Compound & Case & Functional & Remark & Result \\
\hline
bare Al(100) following fluorine adsorption, 9.4 × 10¹⁴ cm⁻² F added & reaction 1/2 F2(g) → F(surface), cell area 1.27 nm² & r2SCAN+rVV10 & this method missed its lab check; a rebuilt layer, which a real surface needn't reach & mean reaction energy between zero coverage and this coverage -4.78 eV; avg. reaction energy, initial coverage 6.3 nm⁻², final coverage as stated -4.81 eV \\
initially bare Mo(110), after adsorbing 3.6 N per nm² & reaction 1/2 N2(g) → N(surface), 0.84 nm² cell & RPBE//r2SCAN+rVV10 & r2SCAN+rVV10 missed its lab check & mean reaction energy between zero coverage and this coverage -1.48 eV; avg. reaction energy, initial coverage 1.2 nm⁻², final coverage as stated -1.57 eV \\